Computed values

crystal  method  remark  result
amorphous carbon-hydrogen (75 at.% C and 25 at.% H, 2.478 g/cm3)  r²SCAN+rVV10  a learned potential made the glass  E 385 GPa; mean coordination number ⟨r⟩ 3.51; mean bond distance 1.501 angstrom; formation energy 0.347 eV/atom; pressure 9.2 GPa
a-Zr₀.₈₅Hf₀.₁₅Ox  r²SCAN with HSE06's shift  a learned potential made the glass  calculated Tauc gap 5.10 eV; refractive index at 633 nm 2.180
amorphous Ge64Zr21Hf9Bi6 oxide  r²SCAN+rVV10  a learned potential made the glass  dens. 4.885 g/cm3; E 69.9 GPa; average cation CN 4.86; mean bond distance 1.930 angstrom; formation energy -2.28 eV/atom
a-Si-H-C (24 at.% H and 11 at.% C, balance Si, 2.279 g/cm3)  r²SCAN+rVV10  a learned potential made the glass  E 110 GPa; mean bond distance 2.254 angstrom; formation energy 0.194 eV/atom; pressure 2.8 GPa
a-Hf₀.₄Te₀.₆O₂  DFT (r2SCAN)  a learned potential made the glass  static dielectric constant 16.7
a-Sb₀.₃₄Te₀.₅₈S₀.₀₈  r²SCAN+rVV10  a learned potential made the glass  dens. 5.663 g/cm3; E 20.2 GPa; mean coordination number ⟨r⟩ 2.61; mean bond distance 2.842 angstrom; formation energy -0.0108 eV/atom
a-Ge₀.₂₉As₀.₃₇Se₀.₂₈S₀.₀₆  r²SCAN with HSE06's shift  a learned potential made the glass  refractive index at 1550 nm 3.460
amorphous Si49C40N11 at 2.800 g/cm³  r²SCAN+rVV10  a learned potential made the glass  E 280 GPa; mean bond distance 1.898 angstrom; formation energy -0.0677 eV/atom; pressure -8.7 GPa
a-Ge₀.₁Si₀.₁₁Te₀.₆₈Se₀.₁₁  r²SCAN+rVV10  a learned potential made the glass  dens. 5.010 g/cm3; E 19.1 GPa; mean coordination number ⟨r⟩ 2.50; mean bond distance 2.616 angstrom; formation energy 0.00297 eV/atom
a-Si₀.₅₇La₀.₃₇Zn₀.₀₆O₁.₇₅₅  r²SCAN with HSE06's shift  a learned potential made the glass  refractive index at 633 nm 1.744
amorphous Al69Nb17Sc14 oxide  DFT (r2SCAN)  a learned potential made the glass  static dielectric constant 13.0
amorphous In76Zn18Hf6 oxide  DFT (r2SCAN)  a learned potential made the glass  static dielectric constant 15.4